Q: What does evGW@r²SCAN give for B6P3AsSb2 in P3m1?
A: The theoretical smallest direct gap is 2.073 eV.

Q: What does HSE06 give for Cd4SSe2Te in P2/m?
A: The theoretical Eg is 0.0 eV.

Task: estimate the mBEEF result for TaNbSi2P2 in Pm.
Answer: mean density of states in a window of roughly ±0.4 eV centred on EF 0.416 states/eV per atom

Task: estimate the r²SCAN result for Zn2GaAl in C2/m (-1.2% biaxial strain in the (001) plane).
Answer: theoretical Eg 0.0 eV

Task: estimate the GGA-PBEsol result for PtPdSi4 in R-3m.
Answer: mean density of states in a window of roughly ±0.2 eV centred on EF 0.337 states/eV per atom

Q: What does HSE06 give for eta-manganese(II) nitride in I4/mmm (AFM, alternating (100) planes)?
A: The total magnetic moment per atom is 0.0 μB/atom.

Q: What does revTPSS give for UWN4 in P4/mmm (ε_biax = +1.5% in the (001) plane, all other strains zero)?
A: The mean density of states in a window of roughly ±0.2 eV centred on EF is 0.438 states/eV per atom.

Task: estimate the GGA-PBEsol result for V3IrN in Pm-3m.
Answer: ΔHf -0.8 eV atom⁻¹

Task: estimate the BEEF-vdW result for Hf5Zn2Al in I4/mmm (on the lattice of Ti5Zn2Al).
Answer: mean density of states in a window of roughly ±0.2 eV centred on EF 0.718 states/eV per atom

Task: estimate the GGA-PBEsol result for Co6Sn5Al in Cmmm (+3.6% biaxial strain in the (010) plane).
Answer: volume per atom 15 Å^3/atom

Q: What does HSE06@PBE give for a nanosheet of As4S3Te3 (isotropic in-plane strain of -3%)?
A: The theoretical smallest direct gap is 1.368 eV.

Task: estimate the HSE06+D3 result for CH4N2Se in Pmc21.
Answer: theoretical smallest direct gap 4.034 eV and mh* (harmonic average over directions) 1.133 m0

Q: What does SOGGA11 give for Cu4ZnPb in P-1 (remark: doubtful: it includes the strain energy of another functional's geometry)?
A: The ΔHf is 0.1 eV atom⁻¹.

Task: estimate the PET-OMat-S (machine-learned potential) result for Ti4VN4 in I4/m (remark: without LO-TO splitting).
Answer: highest-frequency Γ mode without LO–TO splitting 645 1/cm

Q: What does EAM (force field) give for Cu2Ag7 in P-31m (at 6 GPa)?
A: The volume per atom is 15 Å^3/atom.

Task: estimate the LDA result for cubic perovskite samarium nickelate (P4/mmm before relaxation) (remark: doubtful: it includes the strain energy of another functional's geometry).
Answer: total energy with respect to the Pm-3m structure 0.03 meV per atom